Calculated properties

Calculations on Nb substituting for W in an isolated 2H-WS₂ monolayer biaxially compressed by 2% with HSE06 hybrid DFT (remark: depends on the cell's size; not checked against measurements) yield a formation energy when neutral (from bcc Nb and bcc W) of -0.34 eV.
With ωB97M-V//ωB97X-D3(BJ), we obtain for the gas-phase dissociative electron attachment e⁻ + SF3Cl → SF2Cl + F⁻ (remark: not checked against measurements) a thermochemical threshold energy at 0 K of 0.46 eV.
Calculations on an In atom (bonded to 6 O; to 5 O without the defect; 3.67 Å from the defect) at interstitial H (charge -1; as H on metal; nearest metals In at 1.8 Å, Ga at 1.9 Å, In at 2.8 Å, In at 3.0 Å and In at 3.2 Å) in amorphous mixed oxide of indium, gallium and zinc in the atomic proportions 3:1:1 with HSE06 on r²SCAN geometries (remark: such values missed their lab check, which had only other elements; a learned potential made the glass; usually not the lowest form at this charge) yield a quadrupole coupling C_Q of ¹¹⁵In of -228 MHz.
Calculations on the reaction C2H3O2* + H2 → AcOH + H* at a full inhibitor layer of acetic acid (bound by AcOH → C2H3O2* + ½ H2; 7.6 per nm²) on clean Ru(0001) surface (1.57 nm² supercell, gas pressure 10 Pa) with transition-state theory on r²SCAN+rVV10 (remark: this method missed its lab check on layers' densities and losses; includes a rearrangement of the surface) yield a log10 of the net rate per site in s⁻¹, ignoring competing reactions (150 °C) of -13.4, a log10 of the net rate per site in s⁻¹, ignoring competing reactions (250 °C) of -10.0, a log10 of the net rate per site in s⁻¹, ignoring competing reactions (350 °C) of -8.0 and a log10 of the net rate per site in s⁻¹, ignoring competing reactions (450 °C) of -6.5.
Calculations on ZrPtGa in P-62m (r2SCAN structure) with PBEsol + Boltzmann transport with a constant mean free path (remark: not checked against measurements) yield a transverse orbital magnetoresistance Δρ/ρ (averaged over three axes, with field times mean free path at 100 T nm) of 0.87 %, a transverse orbital magnetoresistance Δρ/ρ (averaged over three axes, with field times mean free path at 1000 T nm) of 43 %, a longitudinal orbital magnetoresistance Δρ/ρ (averaged over three axes, with field times mean free path at 100 T nm) of 0.61 % and a longitudinal orbital magnetoresistance Δρ/ρ (averaged over three axes, with field times mean free path at 1000 T nm) of 24 %.
With ωB97M-V//ωB97X-D3(BJ), we obtain for the gas-phase dissociation SnClI⁺ → SnCl + I⁺ (remark: not checked against measurements) a dissociation energy at 0 K of 3.74 eV.
With RPBE, we obtain for C at the coincidence interface of Mo(110) with β-Si3N4(0001) (one solute atom per 1.05 nm², matched at 15:2 surface cells, rotated by 19.5°, Si3N4 strained by 3.6% and 1.5%) (remark: not checked against measurements; an idealized interface, with no sites tried inside the Si3N4) a segregation energy from an interstitial site in bulk Mo (negative if bound) (most stable site) of -1.52 eV.
Calculations on the surface reaction SiBr₃N(CH₃)₂_ads → N(CH₃)₂_ads + SiBr₃_ads on C54 TiSi₂(111), Si termination with harmonic transition-state theory on RPBE//rev-vdW-DF2 (remark: a lower path, on which other bonds change too, may exist; only an estimate, as no saddle converged; further bonds break past the saddle; the reactant is unbound in this method, so this means little) yield a log10 of the forward rate constant in s⁻¹ (200 °C) of -1.3, a log10 of the forward rate constant in s⁻¹ (300 °C) of 1.1 and a log10 of the forward rate constant in s⁻¹ (400 °C) of 2.8.
Calculations on the gas-phase dissociative ionization e⁻ + In(NMe2) → In⁺ + NMe2 + 2 e⁻ with PBE0-D3(BJ)//ωB97X-D3(BJ) (remark: not checked against measurements) yield a thermochemical threshold energy at 0 K of 8.18 eV.
Calculations on the metathesis reaction RuOF₄ + AlCl₃ → RuOClF₃ + AlCl₂F in the gas phase with ωB97X-D3(BJ) yield a Ru-Cl distance (new bond in the first product) of 2.20 Å, a Ru-Cl Mayer bond order (new bond in the first product) of 1.06, a Hirshfeld charge on the Ru in the first product of 0.91 e, a Al-F distance (new bond in the second product) of 1.64 Å, a Al-F Mayer bond order (new bond in the second product) of 1.15 and a Hirshfeld charge on the Al in the second product of 0.64 e.
With r²SCAN+rVV10, we obtain for the etch step *PtF + *F → PtF2(g) (the Pt is an adatom, and takes F from the terrace) on Pt(111) whose terrace holds 3.7 F atoms per nm² (surface unit cell of 1.07 nm²) (remark: its electronic state is in doubt) a Bader charge of the reacting Pt atom at the transition state of 0.84 e and a Bader charge of the reacting F atom at the transition state of -0.55 e.
With r²SCAN ΔSCF, we obtain for F replacing O in cubic Y₂O₃ in Ia3̄ (charge -1, atom: F with 4 Y at 2.30 to 2.40 Å and 5 O at 2.56 to 2.63 Å, part of the defect) (remark: such values missed their lab check, which had only other elements) a core-level F 1s binding-energy shift (relative to F on O's site at charge +1) of -1.91 eV, an initial-state part of the F 1s shift (relative to F on O's site at charge +1) of -1.72 eV and a final-state (screening) part of the F 1s shift (relative to F on O's site at charge +1) of -0.19 eV.
Calculations on aqueous [PO(OH)3] (tetrahedral, singlet) with B3LYP-D4/C-PCM with 12 explicit outer waters yield a mean bond length from P to oxo of 1.493 Å, a mean bond length from P to hydroxide of 1.568 Å, a mean number of hydrogen bonds donated to the outer waters of 3 and a mean number of hydrogen bonds accepted from the outer waters of 4.7.
With HSE06 on r²SCAN+rVV10 geometries, we obtain for a free-standing (011) slab of nonpolar orthorhombic (Pbcn) HfO₂ with 7 cation layers (hkl relative to a 4.9 Å × 5.7 Å × 5.2 Å cell, unpassivated) (remark: not checked against measurements) a surface energy (mean of both faces) of 1.70 J/m², an energy relative to the bulk monoclinic (P21/c) phase of 638.7 meV per cation, an energy of the crystal that it was cut from relative to the bulk monoclinic (P21/c) phase of 65.5 meV per cation and a magnitude of the difference between its faces' vacuum levels of 0.00 eV.
With HSE06-D3//r²SCAN+rVV10, we obtain for AlMe2Cl adsorbed on GaN(10-10), with one NH2 on each top Ga and one H on each top N (coverage 1.01 per nm², intact) (remark: not checked against measurements; counts from the monomer, though the vapour can be largely dimers) an adsorption energy (negative if bound) of -2.08 eV.
Calculations on an inhibitor layer of 2,2,6,6-tetramethyl-3,5-heptanedione (enol) (bound by Hthd + OH* → C11H19O2* + H2O) on amorphous SiO2 with 4.1 OH per nm² (1.45 nm² cell) with rev-vdW-DF2//r²SCAN+rVV10 (remark: r2SCAN+rVV10 missed its lab check on layers' densities and losses; one patch of a glass that a learned potential made; the full layer is unfavourable at 200 °C and 100 Pa; the slab has a lower form) yield a saturation coverage (until sites run out or further molecules gain over 0.6 eV less than the first) of 1.4 molecules per nm².
Calculations on the gas-phase dissociative ionization e⁻ + toluene → CH2Ph + H⁺ + 2 e⁻ with CCSD(T)//ωB97X-D3(BJ) yield a thermochemical threshold energy at 0 K of 17.45 eV.
Calculations on SiBrI₃* dissociation to SiBrI₂* + I* over Si-terminated TiSi(210) (lattice constants b < c < a) with rev-vdW-DF2 (remark: it probably has a faster way to split; further bonds break past the saddle) yield a Si-I distance in the transition state (breaking bond) of 3.63 Å, a magnitude of the transition state's imaginary frequency (rigid slab) of 30 cm-1, a net Bader charge on the adsorbate in the transition state of -0.89 e and a zero-point correction to the forward barrier of 0.00 eV.
Calculations on Br atom loss from gaseous SiBr₂I to form SiBrI with ωB97M-V//ωB97X-D3(BJ) (remark: not checked against measurements) yield a bond dissociation energy at 0 K of 2.06 eV.
With PBEsol on r²SCAN+rVV10 geometries, we obtain for anatase TiO2 with 5 Hf for Ti in 8 formula units (one quasi-random cell, stress-free, space group P2, the ideal anatase cell's axes a ≤ b) (remark: this method missed its lab check) an optical permittivity along a of 5.07, an optical permittivity along b of 5.07 and an optical permittivity along c of 4.75.
Calculations on an O vacancy with added 2 H near the interface of orthorhombic Hf0.5Zr0.5O2(100) on amorphous SiO2 (within orthorhombic-phase Hf₀.₅Zr₀.₅O₂ at a distance of 0.7 Å from interface 1) with TASK (remark: one site in one model; a metastable level in HSE06; the same calculation in HSE06 missed its lab check) yield a transition level above valence band of orthorhombic Hf0.5Zr0.5O2 (+2/+1) of 4.72 eV and a transition level above valence band of orthorhombic Hf0.5Zr0.5O2 (+1/0) of 2.82 eV.
Calculations on an O atom (bonded to 2 Ga and 1 Zn; 3.61 Å from the defect) at an O vacancy (charge 0; the missing O was bonded to 1 In and 2 Zn; nearest metals In at 1.7 Å, Zn at 1.7 Å, Zn at 2.9 Å, Ga at 3.1 Å and Ga at 3.3 Å) in amorphous InGaZnO₄ with a low mass density of 5.24 g cm⁻³ with r2SCAN meta-GGA (remark: not checked against measurements; a learned potential made the glass; with the core hole its sign may differ) yield an initial-state O 1s binding-energy shift (relative to its element's mean in the defect-free film) of 1.01 eV and an initial-state O 1s binding-energy shift (relative to the same atom without the defect) of 0.57 eV.
With r²SCAN-D4/SMD//B3LYP-D4, we obtain for Si–N bond cleavage by HF at Si(OH)₂-NH in the Si(OH)₂NH(SiH₂NH)₂ ring (silicon nitride cluster model) in aqueous solution (with 3 extra explicit water molecules and 1 M etchant, via an associative route) (remark: this method missed its lab check; the change with temperature is unreliable; ωB97M-V's Si-N barriers are far below those from measured etch rates) a log10 of the Eyring rate per bond in s⁻¹ (80 °C, 1 mol/L of etchant) of 6.1.
Calculations on a N vacancy defect in AlN (total magnetization (μB): 0 for q = +1, 1 for q = 0) with HSE06 hybrid DFT (remark: such values missed their lab check) yield an emission width at 0 K (hole capture at charge 0) of 0.56 eV.
With r²SCAN with semicore states, we obtain for a Ga atom (bonded to 4 O at 1.80 to 1.89 Å) (the higher in coupling of 2 such) in amorphous In-Ga-O with In:Ga = 1:1 (non-defective cell, melt-quench realization 4) (remark: such values missed their lab check; a learned potential made the glass) a quadrupole coupling C_Q of ⁷¹Ga of -15.5 MHz.
With HSE06 on r²SCAN geometries, we obtain for a Zn atom (bonded to 4 O at 1.87 to 2.35 Å) in amorphous In-Ga-Zn oxide (In:Ga:Zn = 4:2:3) (defect-free, quenched sample 6) (remark: such values missed their lab check; a learned potential made the glass; the sign means little, as η is near 1) a quadrupole coupling C_Q of ⁶⁷Zn of -35.3 MHz.
With detailed balance with unit sticking on rev-vdW-DF2, we obtain for HCN* on Al/Ni-terminated NiAl(110) (remark: this method missed its lab check on binding energies) a log10 of the desorption rate constant in s⁻¹ (200 °C) of 4.2, a log10 of the desorption rate constant in s⁻¹ (300 °C) of 6.4 and a log10 of the desorption rate constant in s⁻¹ (400 °C) of 7.9.
With LC-ωPBE-D3(BJ)/SMD//B3LYP-D4, we obtain for the aqueous cleavage of the Si-Cl bond of Si(SiH3)3-Cl (a cluster model of silicon after a halogen's etch) by OH⁻ (3 further explicit waters, etchant at 1 mol/L, direct path with no adduct) (remark: this method missed its lab check) a Gibbs energy of the reactant complex relative to the separated reactants (25 °C) of 45.9 kJ/mol and a Gibbs energy of the product complex relative to the separated reactants (25 °C) of -62.7 kJ/mol.
Calculations on the reaction Li* + F* + NMe3(g) → Li vacancy + LiF(NMe3)(g) at a top Li atom (originally bonded to 5 F) on LiF(100) (surface unit cell of 1.18 nm²) with ωB97M-V//r²SCAN+rVV10 (remark: not checked against measurements) yield an overall reaction energy per atom removed of 3.19 eV.
With r²SCAN-D4/SMD//B3LYP-D4 with no outer waters, we obtain for the aqueous conversion of [RuO(HO2)(O2)(OH)(H2O)] (trigonal bipyramidal, triplet, ligand bound by 2 O, protonated at O) to [RuO(O2)2(H2O)3] (octahedral, triplet, ligand bound by 2 O) (balanced by liquid water; ligand, in any protonation state: peroxide) (remark: not checked against measurements; a ligand is largely a radical, so the oxidation state is only formal) a standard Gibbs energy change at 25 °C of 71.7 kJ/mol.
Calculations on Zn-Hf co-doped wurtzite Al₀.₆₇Sc₀.₃₃N with 2.08% Zn and 2.08% Hf on the cation sites (0 GPa, Al₃₀Sc₁₆HfZnN₄₈ quasirandom supercell, single configuration) with GGA-PBEsol yield a longitudinal sound speed along c at open circuit of 8.09 km/s.
With r2SCAN meta-GGA, we obtain for wz-GaN with a cation-site Sc concentration of 50% (film orientation (0001), +1% biaxial strain, single quasi-random Ga₂₄Sc₂₄N₄₈ supercell, mono-domain) (remark: the same calculation in r2SCAN+rVV10 missed its lab check) a piezoelectric constant d33,f of a clamped film (along its normal) of 22.25 pm/V.